Computed values

Formula, Space group, Functional, Volume per atom [A^3/atom]
Ti3TaNb2Ge4, "Amm2, #38", GGA-PBEsol, 16
AlInN2, P3m1, PET-MAD-S 1.6 (machine-learned potential), 13
Mo3Cr4, I4/mmm, PET-OMat-S (machine-learned potential), 13
Ga2Al2NP3, "R3m, #160", GGA-PBEsol, 18